- gallium arsenide (GaAs), silicon-magnesium pair (Si(Ga)–Mg(Ga)), charge state 0, Cs symmetry: RPBE at r²SCAN's lattice Si–As separation averaged over 4 neighbours of the defect's silicon atom (64-site supercell, single-k-point sampling) 2.385 Å, Mg–As separation averaged over 4 neighbours of the defect's magnesium atom (64-site supercell, single-k-point sampling) 2.521 Å